Calculated properties

Compound & Space group & Method & Inverse screening radius [Å⁻¹] \\
\hline
S & P4/n & a fit to the RPA's screening (on r2SCAN's bands) & 1.18 \\